Formula & System & Functional & Remark & Quadrupole coupling C_Q of ⁷¹Ga [MHz] & Field-gradient asymmetry η \\
\hline
underdense amorphous InGaZnO4 of density 5.53 g/cm³ & Ga atom (with a share of the trapped electrons; neighbours O at 1.81, 1.83 and 1.97 Å; nearest metal Ga at 2.46 Å; 2.46 Å from the defect) at interstitial H (charge -1; as a hydroxyl; nearest metals Zn at 2.4 Å, Ga at 2.5 Å, In at 2.5 Å, In at 2.8 Å and Ga at 3.2 Å) & LAK on r2SCAN geometries & such values missed their lab check; a learned potential made the glass; metals trap two of the electrons, and in HSE06 such forms are almost never as stable as charge +1; includes a lasting rearrangement of the glass & 18.4 & 0.33 \\